Calculated properties

Q: What does r2SCAN give for SnRh2Si (space group P21/c)?
A: The mean net atomic charge of Rh from Bader analysis is -0.78 e, the mean net atomic charge of Sn from Bader analysis is 0.68 e and the mean net atomic charge of Si from Bader analysis is 0.88 e.

Task: estimate the r2SCAN+U result for VGaO3 (space group Cmcm).
Answer: mean net atomic charge of Ga from Bader analysis 1.90 e, mean net atomic charge of V from Bader analysis 1.97 e and mean net atomic charge of O from Bader analysis -1.29 e

Task: estimate the r2SCAN result for K4H3F (space group Pm-3m).
Answer: mean net atomic charge of K from Bader analysis 0.80 e, mean net atomic charge of H from Bader analysis -0.77 e and mean net atomic charge of F from Bader analysis -0.89 e

Q: What does r2SCAN give for K2TlLaO4 (space group P2/m)?
A: The mean net atomic charge of K from Bader analysis is 0.82 e, the mean net atomic charge of Tl from Bader analysis is 1.43 e, the mean net atomic charge of La from Bader analysis is 2.07 e and the mean net atomic charge of O from Bader analysis is -1.28 e.

Task: estimate the r2SCAN+rVV10 result for Ca2BiSb2 (space group P4/mbm).
Answer: mean net atomic charge of Ca from Bader analysis 1.40 e, mean net atomic charge of Bi from Bader analysis -0.09 e and mean net atomic charge of Sb from Bader analysis -1.35 e

Task: estimate the r2SCAN result for KNaPb2F6 (space group P21/c).
Answer: mean net atomic charge of K from Bader analysis 0.88 e, mean net atomic charge of Na from Bader analysis 0.90 e, mean net atomic charge of Pb from Bader analysis 1.56 e and mean net atomic charge of F from Bader analysis -0.82 e

Q: What does r2SCAN+rVV10 give for Am2(C2O4)3·6H2O (space group P-1)?
A: The mean net atomic charge of Am from Bader analysis is 2.27 e, the mean net atomic charge of H from Bader analysis is 0.64 e, the mean net atomic charge of C from Bader analysis is 1.75 e and the mean net atomic charge of O from Bader analysis is -1.26 e.

Task: estimate the r2SCAN+U result for Sr4CaFe5O15 (space group P4/m).
Answer: mean net atomic charge of Sr from Bader analysis 1.63 e, mean net atomic charge of Ca from Bader analysis 1.65 e, mean net atomic charge of Fe from Bader analysis 1.97 e and mean net atomic charge of O from Bader analysis -1.20 e

Q: What does r2SCAN give for Ga4IrLa (space group Cmcm)?
A: The mean net atomic charge of La from Bader analysis is 1.44 e, the mean net atomic charge of Ir from Bader analysis is -1.50 e and the mean net atomic charge of Ga from Bader analysis is 0.02 e.

Q: What does r2SCAN give for Ti7As2S2 (space group Imm2)?
A: The mean net atomic charge of Ti from Bader analysis is 1.01 e, the mean net atomic charge of As from Bader analysis is -1.72 e and the mean net atomic charge of S from Bader analysis is -1.81 e.

Task: estimate the r2SCAN+rVV10 result for KRbAs2P (space group Fmmm).
Answer: mean net atomic charge of Rb from Bader analysis 0.76 e, mean net atomic charge of K from Bader analysis 0.80 e, mean net atomic charge of As from Bader analysis -0.46 e and mean net atomic charge of P from Bader analysis -0.63 e

Q: What does r2SCAN give for Hf6NiP2 (space group P-62m)?
A: The mean net atomic charge of Hf from Bader analysis is 1.00 e, the mean net atomic charge of Ni from Bader analysis is -2.01 e and the mean net atomic charge of P from Bader analysis is -1.99 e.